Computed values

When P substituting for Ir at the Σ3 (111)[1-10] symmetric tilt grain boundary in CsCl-type IrAl (one solute atom per 0.62 nm²) is calculated with RPBE (remark: not checked against measurements), the energy change on moving the solute from a substitutional site in bulk IrAl to the most stable segregation site is -1.68 eV.